When TaAuAl in P4/nmm is calculated with optB86b-vdW, the V/N is 17 A^3/atom.
When Cu3VO3Te in No. 160 is calculated with PET-OMAD-S (machine-learned potential), the V/N is 16 A^3/atom.
We ran HSE06 on LaPtAs in I41md and found that its V/N is 23 A^3/atom.
When Mg2Hg3SeTe4 in R3m is calculated with MACE-MPA-0 (machine-learned potential), the V/N is 35 A^3/atom.